First-principles data

At the WC level, Zn₂HgMgTe₄ [I4̄2m] shows a computed band gap of 0.81 eV.